Simulation summary

zircon-type HfSiO4, Va_O-Va_Si pair, charge -3, spin 1/2, about Cs symmetry, nucleus: Hf with 7 O at 2.12 to 2.27 Å, with the most spin
functional: DD-PBE0 on HSE06 geometries
remark: hardly checked against measurements for such a metal; the orbital term is left out, and may be large; the isotropic part lacks core polarization
isotropic ¹⁷⁷Hf hyperfine coupling a: 286 MHz
axial ¹⁷⁷Hf hyperfine coupling b (A∥ = a + 2b): 17.5 MHz

gaseous FeCpH(CO)2⁺, doublet, cation of: dicarbonyl(cyclopentadienyl)hydridoiron
functional: ωB97X-D3(BJ)
Cp-Fe-H angle: 111 degrees

gas-phase reaction GeF4(PMe3) → GeF4 + PMe3
functional: a collision-limit estimate on ωB97M(2)//PBE0-D3(BJ)
remark: not checked against measurements
log10 of an upper bound on the high-pressure rate constant in s⁻¹ (200 °C): 9.8
log10 of an upper bound on the high-pressure rate constant in s⁻¹ (300 °C): 11.2
log10 of an upper bound on the high-pressure rate constant in s⁻¹ (400 °C): 12.2

bare Pt(111), Mo atom (in C5MoO5; bonded to 5 C, and to 2 Pt of the surface) of the adsorbed product of the step Mo(CO)6 → Mo(CO)5* + CO*, coverage 0.94 per nm²
functional: PBEsol ΔSCF on r2SCAN+rVV10 geometries
remark: not checked against measurements; the program warned about the relaxation's electronic state; the product may have lower forms; less sure for a transition metal in a compound
core-level Mo 3d5/2 binding-energy shift (relative to Mo bonded to 6 C in gaseous hexacarbonylmolybdenum, after adding the adsorbate-free surface's work function): -1.33 eV

Cu (111), bare, HfCl4 adsorbed on a full inhibitor layer of 3-hexyne (bound by hexyne → C6H9* + ½ H2; 2.7 per nm²), less one molecule per cell,, surface cell area 1.48 nm²
functional: optB88-vdW//r2SCAN+rVV10
remark: not checked against measurements
molecular adsorption energy (negative if bound): -1.14 eV

wurtzite Al0.75Sc0.25N with Hf on 6.25% of the cation sites and compensating vacancies on 2.08% of the cation sites, (0001) film at +1% biaxial strain, one quasi-random Al32Sc12Hf3N48 cell
functional: r2SCAN+rVV10
remark: this method missed its lab check
optical permittivity perpendicular to c: 5.00
optical permittivity along c: 5.32

EtCp adsorbed on Rh(111)
functional: RPBE//rev-vdW-DF2
remark: the same calculation in rev-vdW-DF2 missed its lab check
formation energy (against CH4(g) and H2(g)): 7.28 eV

amorphous form of Ga2O3, Ga atom (bonded to 4 O at 1.83 to 1.89 Å) (the lower in coupling of 2 such), defect-free, melt-quenched sample 3
functional: r2SCAN with semicore states
remark: such values missed their lab check; a learned potential made the glass
quadrupole coupling C_Q of ⁷¹Ga: -16.8 MHz

AlF3_ads on tungsten (110)
functional: rev-vdW-DF2
zero-point energy change on adsorption: 0.01 eV
net Bader charge on the adsorbate: -0.28 e
work function change on adsorption (one adsorbate per 1.14 nm²): 0.59 eV
highest harmonic wavenumber of the adsorbate: 825 cm-1

amorphous Si3N4 film surface with NH2 and NH site densities of 4.3 and 4.3 nm⁻², respectively, reaction N-[C4H8O]* + RuCp2 → N-Ru(C5H5)* + [C4H8O]C5H5* (RuCp2 = bis(cyclopentadienyl)ruthenium) at a full inhibitor layer of butanal (bound by butanal → C4H8O*; 0.9 per nm²), 1.16 nm² supercell, gas pressure 10 Pa
functional: transition-state theory on HSE06-D3(BJ)//r2SCAN+rVV10
remark: not checked against measurements; a higher saddle may lie on the way; from a constrained structure, not a true saddle; its edge-sharing tetrahedra may be unusually reactive; one patch of a glass that a learned potential made; the product can fall back, so it assumes a further step that takes 1 s; the slab has a lower form; with estimated vibrations
log10 of the net rate per site in s⁻¹, ignoring competing reactions (150 °C): -42.1
log10 of the net rate per site in s⁻¹, ignoring competing reactions (250 °C): -34.2
log10 of the net rate per site in s⁻¹, ignoring competing reactions (350 °C): -29.4

gaseous Si2Cl6
functional: ωB97X-D3(BJ)
dipole moment: 0.00 D

4H-SiC (P63mc), Cl on C's site next to interstitial H, 4H polytype, charge 0, on the C site with 4 Si at 1.88 to 1.90 Å, atom: Cl with 4 Si at 2.21 to 2.61 Å, part of the defect
functional: HSE06 ΔSCF on r2SCAN geometries
remark: such values missed their lab check, which had only other elements
core-level Cl 2p binding-energy shift (relative to Cl on C's site at charge +3): -1.91 eV

Si(100)-(2×1), with one H on each dimer atom, surface Si atom (bonded to H and 3 Si, and to B of the adsorbate; 0.1 Å below the adsorbate-free surface's top heavy atom) beside intact adsorbed BH3, coverage 0.85 per nm²
functional: HSE06 ΔSCF on r2SCAN+rVV10 geometries
remark: its lab check passed, but had no case like this
core-level Si 2p3/2 binding energy (from the vacuum level of the adsorbate-free surface, calibrated to one measured line): 104.92 eV
core-level Si 2p3/2 binding-energy shift (relative to the substrate's own line): 1.00 eV

SiOCH, modeled as methylated amorphous SiO2 with 2.8 Si-CH3 and 1.4 OH per nm², reaction [C2H3O2]* + Hf(NMe2)4 → NMe2* + [C2H3O2]Hf(NMe2)3 (Hf(NMe2)4 = tetrakis(dimethylamido)hafnium) at a full inhibitor layer of acetic acid (bound by AcOH + OH* → C2H3O2* + H2O; 0.7 per nm²), 1.45 nm² supercell, gas pressure 10 Pa
functional: transition-state theory on ωB97M-V//r2SCAN+rVV10
remark: not checked against measurements; a higher saddle may lie on the way; an unconfirmed saddle; one patch of a glass that a learned potential made; the slab may have a lower form; with estimated vibrations
log10 of the rate constant of the reaction from the adsorbed state in s⁻¹ (250 °C): 0.3

amorphous phase of In-Ga-Zn-O with 5:1:6 cation stoichiometry, O atom (bonded to 4 Zn; 3.41 Å from the defect) at an O vacancy (charge 0; the missing O was bonded to 2 In and 2 Zn; nearest metals Zn at 2.1 Å, In at 2.3 Å, Zn at 2.3 Å, In at 2.5 Å and Zn at 2.9 Å)
functional: HSE06 on r2SCAN geometries
remark: such values missed their lab check; a learned potential made the glass; it may ionize in a larger cell
quadrupole coupling C_Q of ¹⁷O: 1.64 MHz

reaction cyclo[C(C(C)(CH))CHCHCCHCH]* → CHCHC(C(C)(CH))CHCHC* on Ru(10-11)
functional: harmonic transition-state theory on rev-vdW-DF2
remark: this method missed its lab check on barriers
log10 of the forward rate constant in s⁻¹ (200 °C): 3.2
log10 of the forward rate constant in s⁻¹ (300 °C): 5.0
log10 of the forward rate constant in s⁻¹ (400 °C): 6.3
log10 of the backward rate constant in s⁻¹ (300 °C): 0.9

gas-phase reaction PtBr2 → PtBr + Br
functional: a collision-limit estimate on r2SCAN-D4//PBE0-D3(BJ)
remark: not checked against measurements; spin-orbit coupling is treated only roughly; the program warned about an electronic state
log10 of an upper bound on the high-pressure rate constant in s⁻¹ (200 °C): -19.2
log10 of an upper bound on the high-pressure rate constant in s⁻¹ (300 °C): -12.9
log10 of an upper bound on the high-pressure rate constant in s⁻¹ (400 °C): -8.4

the reaction MoO2(C2H5)Cl* → MoO2Cl* + C2H5* on Mo(110)
functional: rev-vdW-DF2
remark: this method missed its lab check; the barrier may be too low, as DFT didn't follow the whole path; an earlier saddle may be higher
activation barrier from the adsorbed reactant: 0.36 eV

surface reaction CH3CC_ads → CH2CC_ads + H_ads on single-crystal Ni(111)
functional: rev-vdW-DF2
remark: not checked against measurements
reaction energy (each species adsorbed separately): 0.19 eV

gas-phase EI fragmentation pathway BClI2 + e⁻ → BClI + I⁺ + 2e⁻
functional: CCSD(T)//ωB97X-D3(BJ)
remark: not checked against measurements
thermochemical threshold energy at 0 K: 13.56 eV

monoclinic (P21/c) Hf0.5Zr0.5O2 with Ge on 6.25% of the cation sites, clamped to the polar phase's (001) plane at +1% biaxial strain, in its own lowest orientation, one quasi-random Hf15Zr15Ge2O64 cell
functional: HSE06 on r2SCAN+rVV10 geometries
remark: not checked against measurements
calculated band gap (counting any defect levels): 5.35 eV

polar Pca2₁ ZrO2 containing Be on 9.38% of cation sites together with compensating O-site vacancies on 4.69% of O sites, zero stress, one Zr29Be3O61 special quasirandom structure (SQS)
functional: HSE
remark: not checked against measurements; a more distorted form of the stress-free polar phase is lower
lattice constant a: 5.244 Å
lattice constant b: 5.067 Å
lattice constant c: 5.082 Å

[IrCl6]²⁻ dissolved in water, spin-1/2 octahedral complex
functional: B3LYP-D4/C-PCM with no outer waters
zero-point energy: 17.1 kJ/mol
harmonic wavenumber of the symmetric stretch of the bonds to Ir: 323 cm-1
coordination number of Ir: 6

wurtzite ZnO (P63mc), vacancy of Zn next to interstitial H, charge 0, spin 1/2, about C1 symmetry, nucleus: Zn with 4 O at 1.94 to 2.00 Å, 2.0 Å from the atom with the most spin, the lower in isotropic coupling's size of 2 such
functional: DD-PBE0 on HSE06 geometries
quadrupole coupling eQVzz/h of ⁶⁷Zn: 17.1 MHz
net spin on the atom (in its Voronoi cell): 0.005 electrons

gas-phase reaction Ge(NEtMe)4 → GeH(NEtMe)3 + MeN=CHMe
functional: ωB97M(2)//PBE0-D3(BJ)
remark: not checked against measurements
reaction enthalpy at 298 K: 103.1 kJ/mol

otherwise clean Si(001)-(2×1) with one subsurface Ge atom directly below the reaction site, reaction SiH2* → SiH* + H* (decomposition of an adsorbed fragment; the group's H moves to a surface Si atom that is two bonds from its site) bridging the two atoms of one dimer (Si and Si), 2.36 nm² supercell
functional: RPBE//r2SCAN+rVV10
remark: r2SCAN+rVV10 missed its lab check on barriers; the path was followed in a higher electronic state
activation barrier: 1.01 eV
reverse barrier: 0.82 eV

Os (P63/mmc), free-standing 1.51 nm thick (0001) film, 7 atomic layers
functional: r²SCAN
remark: not checked against measurements
excess energy over the bulk crystal (0 K): 0.370 eV/atom
excess energy per nominal surface area (0 K): 3.19 J/m²

O vacancy near the SiO2/Si0.75Ge0.25(110) interface, Si0.75Ge0.25 coherently strained to Si, within a-SiO2, 5.5 Å beyond interface 2, first shell of 2 Si
functional: HSE
remark: one site in one model
net spin moment (charge state +1): 1 μB
shortest distance across the vacancy, Si-Si (charge state +1): 4.48 Å
largest Hirshfeld spin of one atom, on Si (charge state +1): 0.70 μB

wurtzite BeO (P63mc), Mg on Be's site, neutral
functional: r²SCAN
displacement of Mg from the lattice site: 0.04 Å

amorphous SiCN:H dielectric whose H atomic fraction is 39% (represented by Si36N22C28H54), one H2O molecule, at one supercell's bottleneck, with a closest H–H contact of 1.92 Å and its centre 2 Å from the nearest atom of the empty host
functional: rev-vdW-DF2 on r2SCAN+rVV10 geometries
remark: not checked against measurements; the glass is a bond-switching model; for the intact gas, which may also react with the glass
barrier to permeation (highest point of the easiest path through the glass, relative to the free gas): -0.10 eV
barrier to diffusion (highest point of the easiest path through the glass, relative to the lowest site): 0.33 eV

amorphous InGaZnO4 (cooled at 3 K/ps), O atom (bonded to 1 In and 2 Ga; 2.94 Å from the defect) at an O vacancy holding one H (charge +1; as H on metal; the missing O was bonded to 3 In; nearest metals In at 2.1 Å, In at 2.1 Å, In at 2.2 Å, Zn at 2.9 Å and Ga at 3.4 Å)
functional: r²SCAN
remark: not checked against measurements; a learned potential made the glass; without the cell's charged background, about 0.2 eV higher per unit of positive charge; with the core hole its sign may differ
initial-state O 1s binding-energy shift (relative to its element's mean in the defect-free film): 0.77 eV
initial-state O 1s binding-energy shift (relative to the same atom without the defect): 0.15 eV

gas-phase reaction ZnBr2 + NH3 → ZnBr(NH2) + HBr
functional: ωB97M-V//PBE0-D3(BJ)
remark: not checked against measurements
reaction enthalpy at 298 K: 118.8 kJ/mol
Gibbs energy of reaction at 298 K and 1 bar: 114 kJ/mol
Gibbs energy of reaction at 500 K and 1 bar: 109 kJ/mol
Gibbs energy of reaction at 700 K and 1 bar: 103 kJ/mol